Calculated properties

harmonic transition-state theory on optB88-vdW//rev-vdW-DF2 run on elementary step CH3CH2OH* ⟶ CH3CHOH* + H* on a Ru(0001) surface precovered with 4-isopropyltoluene at 0.6 nm⁻², 1.59 nm² cell, cymene: p-cymene (remark: the same calculation in rev-vdW-DF2 missed its lab check on clean surfaces' barriers) finished: log₁₀ of the forward rate constant k_f (s⁻¹) at 200 °C = 5.7, log₁₀ of the forward rate constant k_f (s⁻¹) at 300 °C = 6.9, log₁₀ of the forward rate constant k_f (s⁻¹) at 400 °C = 7.7, log10 of the reverse rate constant in s⁻¹ at 300 °C, per site at unit coverages = 5.9
harmonic transition-state theory on r²SCAN+rVV10//rev-vdW-DF2 run on elementary step CO2* → CO* + O* on the Al/Cu-terminated η2-CuAl(001) surface, with cell axes ordered b < c < a (remark: the same calculation in rev-vdW-DF2 missed its lab check on barriers) finished: log₁₀ of the forward rate constant k_f (s⁻¹) at 200 °C = 3.0, log₁₀ of the forward rate constant k_f (s⁻¹) at 300 °C = 4.8, log₁₀ of the forward rate constant k_f (s⁻¹) at 400 °C = 6.2, log10 of the reverse rate constant in s⁻¹ at 300 °C, per site at unit coverages = 6.7, log₁₀ of the surface reaction probability per collision from the gas phase at 300 °C = 0.0
harmonic transition-state theory on RPBE//rev-vdW-DF2 run on the reaction Cu(CH3C(CH2)CH3)* → Cu* + CH3C(CH2)CH3* on Al/Cu-terminated θ-CuAl2(101) finished: log₁₀ of the forward rate constant k_f (s⁻¹) at 200 °C = 5.4, log₁₀ of the forward rate constant k_f (s⁻¹) at 300 °C = 6.6, log₁₀ of the forward rate constant k_f (s⁻¹) at 400 °C = 7.4, log10 of the reverse rate constant in s⁻¹ at 300 °C, per site at unit coverages = 6.8
harmonic transition-state theory on rev-vdW-DF2 run on *NiCl2 + *Si → *NiCl + *SiCl on Ni(111) (remark: this method missed its lab check on barriers; the saddle is only one stage's, and another may be higher; a lower minimum lies just before the saddle; DFT didn't follow the whole path) finished: log10 of the forward rate constant in site⁻¹ s⁻¹ at 200 °C and unit coverages = 11.1, log10 of the forward rate constant in site⁻¹ s⁻¹ at 300 °C and unit coverages = 11.3, log10 of the forward rate constant in site⁻¹ s⁻¹ at 400 °C and unit coverages = 11.5
harmonic transition-state theory on optB88-vdW//rev-vdW-DF2 run on reaction Co(acac)2* → Co(acac)* + acac* on Si-terminated CoSi2(111) precovered with 4.7 I per nm², 1.49 nm² cell, acac: acetylacetonate (remark: the same calculation in rev-vdW-DF2 missed its lab check on clean surfaces' barriers; getting through the layer probably has a higher barrier; may be too fast, as any rise to the separated fragments isn't counted) finished: log₁₀ of the forward rate constant k_f (s⁻¹) at 200 °C = 11.0, log₁₀ of the forward rate constant k_f (s⁻¹) at 300 °C = 11.2, log₁₀ of the forward rate constant k_f (s⁻¹) at 400 °C = 11.4, log10(s_r) at 300 °C, with s_r the reactive sticking coefficient without blocking by the layer = 0.0
harmonic transition-state theory on optB88-vdW//rev-vdW-DF2 run on reaction Ni(tmeda)Cl2* → NiCl2* + tmeda* on Ni/Si-terminated NiSi(111) precovered with 2.6 Si per nm², 1.54 nm² cell, tmeda: tetramethylethylenediamine (remark: the same calculation in rev-vdW-DF2 missed its lab check on clean surfaces' barriers; an adsorbed state may be short-lived; the saddle has no imaginary mode on a rigid slab; the surface itself rearranges; DFT didn't follow the whole path; may be too fast, as any rise to the separated fragments isn't counted; further bonds break past the saddle) finished: log₁₀ of the forward rate constant k_f (s⁻¹) at 200 °C = 6.5, log₁₀ of the forward rate constant k_f (s⁻¹) at 300 °C = 7.6, log₁₀ of the forward rate constant k_f (s⁻¹) at 400 °C = 8.4
harmonic transition-state theory on RPBE//rev-vdW-DF2 run on the reaction IrF* → Ir* + F* on Ir(111) precovered with 23.3 B per nm², 1.03 nm² cell (remark: the surface itself rearranges; the search may have missed a lower arrangement of the layer) finished: log₁₀ of the forward rate constant k_f (s⁻¹) at 200 °C = -1.0, log₁₀ of the forward rate constant k_f (s⁻¹) at 300 °C = 1.3, log₁₀ of the forward rate constant k_f (s⁻¹) at 400 °C = 2.9, log10 of the reverse rate constant in s⁻¹ at 300 °C, per site at unit coverages = -4.6
harmonic transition-state theory on rev-vdW-DF2 run on Rh(CH3)(PF3)2* → Rh(PF3)2* + CH3* on Rh(100) (remark: this method missed its lab check on barriers; a bond is so stretched that an adsorbate may be little more than its pieces; the barrier may be far too high, as the path may not begin at the reactant's lowest pose) finished: log₁₀ of the forward rate constant k_f (s⁻¹) at 200 °C = 9.6, log₁₀ of the forward rate constant k_f (s⁻¹) at 300 °C = 10.2, log₁₀ of the forward rate constant k_f (s⁻¹) at 400 °C = 10.6
harmonic transition-state theory on rev-vdW-DF2 run on surface decomposition of CHCHCHCHCH* to CHCHCHCHC* + H* on the Si termination of Mo5Si3(110) (remark: this method missed its lab check on barriers) finished: log₁₀ of the forward rate constant k_f (s⁻¹) at 200 °C = 4.0, log₁₀ of the forward rate constant k_f (s⁻¹) at 300 °C = 5.7, log₁₀ of the forward rate constant k_f (s⁻¹) at 400 °C = 6.8, log10 of the reverse rate constant in s⁻¹ at 300 °C, per site at unit coverages = 5.3
harmonic transition-state theory on r²SCAN+rVV10//rev-vdW-DF2 run on the reaction SiH3Cl* → SiH2Cl* + H* on Si-terminated tetragonal WSi2(112) precovered with 4.0 N(CH3)2 per nm², 1.24 nm² cell (remark: the same calculation in rev-vdW-DF2 missed its lab check on clean surfaces' barriers) finished: log₁₀ of the forward rate constant k_f (s⁻¹) at 200 °C = 5.0, log₁₀ of the forward rate constant k_f (s⁻¹) at 300 °C = 6.1, log₁₀ of the forward rate constant k_f (s⁻¹) at 400 °C = 6.9, log10 of the reverse rate constant in s⁻¹ at 300 °C, per site at unit coverages = 1.0, log10(s_r) at 300 °C, with s_r the reactive sticking coefficient without blocking by the layer = -6.6
harmonic transition-state theory on RPBE//rev-vdW-DF2 run on reaction Ti(CH3)2Cp2* + H* → Ti(CH3)2(Cp)* + CpH* on Si-terminated C49-TiSi2(021) (axes a < c < b) (remark: the saddle is only one stage's, and another may be higher; the barrier may be far too high, as the path may not begin at the reactant's lowest pose; DFT didn't follow the whole path) finished: log10 of the forward rate constant in site⁻¹ s⁻¹ at 200 °C and unit coverages = -11.6, log10 of the forward rate constant in site⁻¹ s⁻¹ at 300 °C and unit coverages = -7.2, log10 of the forward rate constant in site⁻¹ s⁻¹ at 400 °C and unit coverages = -4.1, log10 of the reverse rate constant in s⁻¹ at 300 °C, per site at unit coverages = -3.1
harmonic transition-state theory on r²SCAN+rVV10//rev-vdW-DF2 run on decomposition of HI* to H* and I* on Si-terminated ZrSi2(021) (c < a < b) (remark: the same calculation in rev-vdW-DF2 missed its lab check on barriers; the saddle is mainly another motion than the bond's breaking) finished: log₁₀ of the forward rate constant k_f (s⁻¹) at 200 °C = 11.5, log₁₀ of the forward rate constant k_f (s⁻¹) at 300 °C = 11.8, log₁₀ of the forward rate constant k_f (s⁻¹) at 400 °C = 12.0, log10 of the reverse rate constant in s⁻¹ at 300 °C, per site at unit coverages = -6.7, log₁₀ of the surface reaction probability per collision from the gas phase at 300 °C = -0.1
harmonic transition-state theory on optB88-vdW//rev-vdW-DF2 run on elementary step NbF5* → NbF4* + F* on NbSi2(10-12) (Si termination) with N(CH3)2 pre-adsorbed at 3.3 per nm², periodic surface cell of 1.53 square nanometres (remark: the same calculation in rev-vdW-DF2 missed its lab check on clean surfaces' barriers; the surface itself rearranges; an adsorbed state may be short-lived; the search may have missed a lower arrangement of the layer; may be too fast, as any rise to the separated fragments isn't counted) finished: log₁₀ of the forward rate constant k_f (s⁻¹) at 200 °C = 12.5, log₁₀ of the forward rate constant k_f (s⁻¹) at 300 °C = 12.5, log₁₀ of the forward rate constant k_f (s⁻¹) at 400 °C = 12.5
harmonic transition-state theory on r²SCAN+rVV10//rev-vdW-DF2 run on reaction HfCp(NH)Cl3* → HfCp(NH)Cl2* + Cl* on Hf/N-terminated HfN(100) (remark: the same calculation in rev-vdW-DF2 missed its lab check on barriers; the saddle has no imaginary mode on a rigid slab) finished: log₁₀ of the forward rate constant k_f (s⁻¹) at 200 °C = 6.1, log₁₀ of the forward rate constant k_f (s⁻¹) at 300 °C = 7.3, log₁₀ of the forward rate constant k_f (s⁻¹) at 400 °C = 8.1, log10 of the reverse rate constant in s⁻¹ at 300 °C, per site at unit coverages = 6.6
harmonic transition-state theory on r²SCAN+rVV10//rev-vdW-DF2 run on loss of a single I ligand (Al(acac)I2* → Al(acac)I* + I*) on IrAl(110) with mixed Al/Ir termination, acac: acetylacetonate (remark: the same calculation in rev-vdW-DF2 missed its lab check on barriers) finished: log₁₀ of the forward rate constant k_f (s⁻¹) at 200 °C = 11.8, log₁₀ of the forward rate constant k_f (s⁻¹) at 300 °C = 12.0, log₁₀ of the forward rate constant k_f (s⁻¹) at 400 °C = 12.0, log10 of the reverse rate constant in s⁻¹ at 300 °C, per site at unit coverages = 5.4, log₁₀ of the surface reaction probability per collision from the gas phase at 300 °C = 0.0
harmonic transition-state theory on RPBE//rev-vdW-DF2 run on reaction SiClN(C(CH3)(NCH3))(CH3)* → Me-amd* + SiCl* on Sc/Si-terminated ScSi(010) (axes c < a < b), Me-amd: N,N'-dimethylacetamidinate (remark: the barrier may be far too high, as the path may not begin at the reactant's lowest pose) finished: log₁₀ of the forward rate constant k_f (s⁻¹) at 200 °C = 10.3, log₁₀ of the forward rate constant k_f (s⁻¹) at 300 °C = 10.8, log₁₀ of the forward rate constant k_f (s⁻¹) at 400 °C = 11.2